Simulation summary

6H-Ba3Fe2O9Te; r²SCAN+U; density: 6.45 g/cc; energy above the lowest-energy combination of other phases: 41 meV atom⁻¹